Simulation summary

Task: estimate the r2SCAN result for thallium iridate pyrochlore.
Answer: bulk modulus 188 GPa

Q: What does r2SCAN give for ThVN3 (Pm-3m, #221)?
A: The shear modulus is 130 GPa and the Young's modulus is 335 GPa.

Task: estimate the PBEsol result for a neutral indium vacancy (VIn) in Sm3IrIn5 (P-62m, #189) (remark: 4f moments left out).
Answer: change of the net moment by a vacancy 0.00 μB

Task: estimate the r2SCAN+rVV10 result for Sn2P2S6 (P-31m) (no spin).
Answer: density 3.18 g/cm³ and cohesive energy 3.59 eV/atom
Experiment gives Sn2P2S6 (monoclinic, Pc) a density of 3.574 g/cm³ (single crystal, calculated from X-ray cell).

Task: estimate the HSE06+D3 result for In3AsSe6 (P-1, #2).
Answer: calculated least direct gap 1.36 eV, calculated band gap with spin-orbit coupling 0.98 eV, density 6.06 g/cm³ and energy above competing phases 11 meV/atom

Q: What does r2SCAN give for the (01-15) surface of LiTa3Os4 (R-3m)?
A: The surface energy is 3.26 J/m2.

Task: estimate the r2SCAN result for NaRh5P3 (Cmcm).
Answer: shear modulus 38 GPa and Young's modulus 105 GPa

Task: estimate the r2SCAN+rVV10 result for (H3O)CdI2Cl (P-3m1).
Answer: net magnetic moment 0.00 μB/atom

Task: estimate the r2SCAN result for Mn4BAs2 (I4/mcm).
Answer: largest atomic moment 3.01 μB, magnetisation 1.51 T, size of the spin polarisation at Fermi level 41 % and lead of parallel spins over the best other order 19 meV per magnetic atom

Task: estimate the r2SCAN+rVV10 result for Na6Bi2O (C2/m, #12).
Answer: bulk modulus 22 GPa

Q: What does r2SCAN+rVV10 give for SrHfSiO5 (C2/c, #15)?
A: The bulk modulus is 126 GPa.

Q: What does r2SCAN give for zinc selenate (I-4, #82)?
A: The formation energy is -1.00 eV/atom.
Measurements on ZnSeO4 (phase not stated) find a formation enthalpy of -664.73 kJ/mol (298.15 K, solution calorimetry).

Q: What does r2SCAN give for CuBe3AlO5(11-20) surface (R3m, #160)?
A: The ionization energy is 4.66 eV.

Task: estimate the r2SCAN result for VCo3Si4 (R3, #146).
Answer: formation energy -0.36 eV/atom

Task: estimate the r2SCAN result for YCu4In (F-43m, #216) (spin polarization neglected).
Answer: bulk modulus 116 GPa

Q: What does r2SCANh give for Ti4Sn14IrAsO40 (P-1, #2)?
A: The volume is 11.4 Å³/atom.

Task: estimate the r2SCAN result for Mo2NiPt(2 0 1) surface (Pmma, #51) (spin polarization neglected).
Answer: surface energy 2.64 J/m2

Task: estimate the r2SCAN result for Rh2ZnGe(2 1 1) surface (Fm-3m, #225).
Answer: surface energy 1.46 J/m2

Q: What does r2SCAN give for Ta7PtB8 (Pmmm, #47)?
A: The net magnetic moment is 0.00 μB/atom.

Q: What does r2SCAN+U+rVV10 give for Sr3CuNb2O9(1 0 -1) surface (C2/m, #12)?
A: The ionization energy is 5.43 eV.

Task: estimate the r2SCAN+rVV10 result for La4Ge3(3 3 2) surface (I-43d, #220).
Answer: surface energy 1.20 J/m2

Task: estimate the HSE06 result for Cd2TeS (Pna21).
Answer: calculated least direct gap 1.78 eV and calculated band gap with spin-orbit coupling 1.61 eV

Task: estimate the the study of adsorption in HSE06 (starting from r2SCAN's structures) result for ZnAlCrSe4(1 1 0) surface (Imma, #74) (slab: large).
Answer: adsorption energy of CO by HSE06 -0.72 eV

Task: estimate the r2SCAN result for Hf4Zr2SiN8 (I4/mmm).
Answer: net magnetic moment 0.00 μB/atom